First-principles data

Formula & Space group & Functional & Heat of formation [eV/atom] \\
\hline
ordered Rb$_{1.5}$Li$_{0.5}$S & #72 & r²SCAN & -1.2 \\